DFT results

amorphous Ga2O3, Ga atom (neighbours O at 1.85, 1.87 and 1.91 Å; nearest metal Ga at 2.93 Å; 1.68 Å from the defect) with the most spin in its sphere at an O vacancy (charge +1; the missing O was bonded to 3 Ga; nearest metals Ga at 1.7 Å, Ga at 2.1 Å, Ga at 2.4 Å, Ga at 2.6 Å and Ga at 3.3 Å) | LAK on r2SCAN geometries (remark: not checked against measurements; a learned potential made the glass; the isotropic part lacks core polarization; this form is never the stable one in HSE06) | Ga-69 isotropic HFCC: 3001 MHz | smallest-magnitude principal value of the ⁶⁹Ga hyperfine tensor: 2916 MHz | intermediate-magnitude principal component of the gallium-69 hyperfine interaction: 2919 MHz | gallium-69 principal hyperfine parameter A of largest magnitude: 3167 MHz
amorphous Ga-Zn oxide (Ga:Zn = 5:1), Ga atom (neighbours O at 1.82, 1.84, 1.85 and 1.88 Å; nearest metal Ga at 3.05 Å; 4.55 Å from the defect) at an O vacancy (charge +1; the missing O was bonded to 2 Ga and 1 Zn; nearest metals Ga at 1.5 Å, Zn at 2.3 Å, Ga at 2.4 Å, Ga at 3.0 Å and Zn at 3.5 Å) | HSE06 on r2SCAN geometries (remark: not checked against measurements; a learned potential made the glass; this method's Ga and In couplings were 30 to 70% too small in two measured radicals; the isotropic part lacks core polarization; this form is never the stable one in HSE06) | Ga-69 isotropic HFCC: 56.2 MHz | smallest-magnitude principal value of the ⁶⁹Ga hyperfine tensor: 52.9 MHz | intermediate-magnitude principal component of the gallium-69 hyperfine interaction: 53.5 MHz | gallium-69 principal hyperfine parameter A of largest magnitude: 62.1 MHz